Calculations on a (0 1 0) slab of TiCoNi2Al2 (Cmmm, no. 65) (film 6.2 angstroms in thickness) with r²SCAN yield a work function of 5.03 eV.
With vdW-DF3-opt1, we obtain for a (1 0 0) slab of BaCoSi2 (Pmmn, no. 59) (film 5.8 angstroms in thickness) a work function of 3.33 eV.
With GAM, we obtain for the (100) surface of HfTiNiSi2 (I-4m2) (3.8 Å film) a work function of 3.29 eV.
Calculations on a (1 0 1) slab of Ag9Cu (P4/mmm, no. 123) (film 11.3 angstroms in thickness) with r²SCAN yield a work function of 4.14 eV.
With GGA-PBEsol, we obtain for a (1 0 0) slab of Ca2Zn3 (P4/mbm, no. 127) (film 7.0 angstroms in thickness) a work function of 2.71 eV.
With r²SCAN, we obtain for the (100) surface of BaGa2Ge2 (I4/mmm) (17.8 Å film) a work function of 3.72 eV.
Calculations on the (100) surface of SrRh2SiAs (I4mm) (6.2 Å film) with MS-B86bl yield a work function of 3.70 eV.
Calculations on a (0 1 0) slab of Ni3Si4 (C2/m, no. 12) (film 5.4 angstroms in thickness) with MS1 yield a work function of 4.85 eV.
Calculations on a (1 0 0) slab of MoRu2Ni (Imm2, no. 44) (film 5.4 angstroms in thickness) with r²SCAN yield a work function of 4.44 eV.
Calculations on a (1 1 0) slab of La2RuPd (Fm-3m, no. 225) (film 12.6 angstroms in thickness) with mBEEF yield a work function of 3.04 eV.
With r²SCAN+D3(BJ)-ATM, we obtain for a (0 1 0) slab of TiNb2Mo3 (Cmm2, no. 35) (film 4.5 angstroms in thickness) a work function of 4.51 eV.
Calculations on the (0001) surface of MoZn3 (P63/mmc) (4.4 Å film) with r²SCAN+D3(BJ)-ATM (remark: doubtful) yield a work function of 4.44 eV.
Calculations on a (11-20) slab of Zr2B (R3m, no. 160) (film 7.9 angstroms in thickness) with GGA-PBEsol (remark: doubtful: the cells may differ in a second way, such as a distortion that only some of them made, so their differences needn't come from the stated change) yield a work function of 3.25 eV.
With BEEF-vdW, we obtain for a (1 0 0) slab of dititanium carbide (Pnma, no. 62) (film 14.9 angstroms in thickness) a work function of 2.94 eV.
With r²SCAN, we obtain for a (0 0 1) slab of Y2FeC2 (C2/m, no. 12) (film 16.9 angstroms in thickness) a work function of 2.26 eV.
With GGA-PBEsol, we obtain for a (110)-oriented film of NbPt2 (thickness ≈ 10 Å, Ti substituted for the outermost Nb) a work function of 4.80 eV.
Calculations on a (10-10) slab of BaPd2Ga (P6_3/mmc, no. 194) (film 3.8 angstroms in thickness) with HSE yield a work function of 2.67 eV.
With HSE, we obtain for a (11-20) slab of Au3Sb2 (P-3m1, no. 164) (film 9.9 angstroms in thickness) a work function of 4.54 eV.
With r²SCAN, we obtain for the (100) surface of TiWO3 (C2/m) (20.8 Å film) a work function of 4.06 eV.
Calculations on a (1 1 0) slab of CoGaGe (F-43m, no. 216) (film 7.9 angstroms in thickness) with HSE yield a work function of 4.65 eV.
With r²SCAN, we obtain for a (001)-oriented film of TiPd2 (slab thickness of about 9 Å) a work function of 4.64 eV.
Calculations on a (001)-oriented film of Ba2Sr2Zn (ca. 13 Å thick, in the ordered crystal's own setting, outermost Sr sites occupied by Eu) with GGA-PBEsol yield a work function of 2.53 eV.
Calculations on a (0 1 0) slab of SrAgCrTe3 (P2_1/m, no. 11) (film 6.3 angstroms in thickness) with r²SCAN yield a work function of 4.20 eV.
With r²SCAN, we obtain for a (110)-oriented film of MgScRhPd (slab thickness of about 11 Å) a work function of 4.04 eV.